With r²SCAN, we obtain for ScNb2Pd9 in P4/mmm a formation energy of -0.54 eV/atom.

With r²SCAN, we obtain for Zr3CoIr2Al3 in P-62m a principal component of the electric field gradient at the zirconium site of 4.82 ×10²¹ V/m², a ηQ(Zr) of 0.28, an absolute value of eQV_zz/h at the zirconium nucleus of 20.5 MHz, a highest Zr NQR frequency of 6.06 MHz, a principal component of the electric field gradient at the cobalt site of 5.20 ×10²¹ V/m² and a ηQ(Co) of 0.02.

Calculations on Y6CTe3S2 in C2/m with r²SCAN yield a bulk elastic modulus of 80 GPa.

Calculations on Cd2Zn2Te3Se in C2 with r2SCAN + spin-orbit coupling yield a SOC-induced split-off energy of the valence band of 0.74 eV, a spin splitting of the valence band of 0.00 meV, a spin-orbit-induced spin splitting in the conduction band of 0.00 meV and a spin-splitting coefficient α for conduction electrons of 0.05 eV Å.

With r2SCAN+rVV10, we obtain for PdC10N2H10Cl4 in C2/m an absolute value of eQV_zz/h at the chlorine nucleus of 33.6 MHz and a highest Cl NQR frequency of 16.8 MHz.

With r2SCAN+rVV10, we obtain for Cs3La3US8 in R-3m a U spin moment magnitude (with SOC) of 1.76 μ_B and a net spin magnetisation including spin-orbit coupling of 1.88 μB per formula unit.

Calculations on CaLaF5 in C2/c with r²SCAN yield a shortest Ca–F distance of 2.35 angstrom and a shortest La–F distance of 2.36 angstrom.

With r2SCAN+U, we obtain for RbFeCrF6 in C2 a mean atomic volume of 16.8 A^3/atom.

With r2SCAN+rVV10, we obtain for C13H20BrNO2 in P-1 a C 2p orbital occupancy per atom of 2.9, a centroid of the occupied C 2p PDOS (E_VBM = 0) of -4.81 eV, a H 1s orbital occupancy per atom of 0.7, a centroid of the occupied H 1s PDOS (E_VBM = 0) of -5.30 eV, an O 2p orbital occupancy per atom of 4.7 and a centroid of the occupied O 2p PDOS (E_VBM = 0) of -3.38 eV.

Calculations on Y4AgIn3 in P4/mmm with r²SCAN (remark: metallic, and in good metals electrons carry most of the heat) yield a bulk-to-shear modulus ratio of 2.06, a speed of sound (longitudinal) of 4.05 km/s, a vt of 2.20 km/s, an average elastic wave velocity vm of 2.45 km/s, a characteristic Debye temperature Θ of 247 K and a minimum phonon thermal conductivity of 0.54 W m⁻¹ K⁻¹.

With r2SCAN+rVV10, we obtain for GdTbAg2Te4 in Cmm2 an energy separation to the next valence band of the same spin of 0.16 eV.

Calculations on La2In3Si in Pmm2 with r²SCAN yield a principal component of the electric field gradient at the silicon site of -2.73 ×10²¹ V/m² and a ηQ(Si) of 0.46.

With r²SCAN, we obtain for La5Fe2Al3 in Cmcm a largest local spin moment inside an integration sphere of 2.43 μ_B and an energy change from the most favourable altermagnetic order to the most favourable competing order of -5.0 meV per magnetic atom.

Calculations on Cs2LiNbS4 in P-1 with r2SCAN+rVV10 yield a mean atoms-in-molecules (AIM) basin volume for Cs of 38.3 Å3, a mean atoms-in-molecules (AIM) basin volume for Li of 3.8 Å3, a mean atoms-in-molecules (AIM) basin volume for Nb of 14.4 Å3 and a mean atoms-in-molecules (AIM) basin volume for S of 37.1 Å3.

Calculations on Y2Ni4SnGe3 in P-4m2 with r²SCAN (remark: metallic, and in good metals electrons carry most of the heat) yield a bulk-to-shear modulus ratio of 2.61, a speed of sound (longitudinal) of 5.06 km/s, a vt of 2.55 km/s, an average elastic wave velocity vm of 2.86 km/s, a characteristic Debye temperature Θ of 334 K and a minimum phonon thermal conductivity of 0.87 W m⁻¹ K⁻¹.

Calculations on RbBiBe2Cl8 in R-3 with r2SCAN+rVV10 shifted to the HSE06 gap yield a long-wavelength index of refraction of 1.88, an optical dielectric constant of 3.53, a n(589 nm) of 1.93, a birefringence in the long-wavelength limit of 0.017, an optical birefringence at 589 nm of 0.021 and a V-number of 24.

Calculations on Ba7Pd(BO3)6 in R-3 with r2SCAN shifted to the HSE06 gap yield a long-wavelength index of refraction of 1.92, an optical dielectric constant of 3.70, a n(589 nm) of 2.03, a birefringence in the long-wavelength limit of 0.030, an optical birefringence at 589 nm of 0.053 and a V-number of 7.5.

Calculations on Ca2Pt3In5 in Cmc21 with r²SCAN yield a shortest Pt–In distance of 2.72 angstrom and a shortest Ca–Pt distance of 2.90 angstrom.

With r2SCAN+rVV10, we obtain for C16H20NiO10 in P-1 a net magnetic moment μ of 0.04 μB/atom.

With r²SCAN, we obtain for Pd2Au3Bi2 in P-1 a R(450 nm) of 57 %, a R(550 nm) of 61 %, a R(633 nm) of 61 % and a R(650 nm) of 61 %.

Calculations on LaNi2GeP in P4/nmm with r²SCAN yield a L* value of 72, a CIELAB a* of -2, a b* value of 5 and a chroma in the CIE L*a*b* colour space of 5.

With HSE06, we obtain for Rb3LaBi2S6 in C2/m a calculated band gap of 2.93 eV.

Calculations on CrIrGa2 in Fm-3m with r2SCAN + spin-orbit coupling yield a spin magnetization μ₀M of 0.69 T.

With r2SCAN shifted to the HSE06 gap + spin-orbit coupling, we obtain for Cs2Pb2UTe6 in C2/m a calculated offset of the absorption onset above the band gap of 0.10 eV, a photon energy at which the direct absorption coefficient reaches 10 μm⁻¹ of 1.81 eV, an α at 589 nm (direct transitions only) of 14 per μm and an ideal solar cell efficiency η (thickness L = 0.5 μm, direct absorption) of 30.0 %.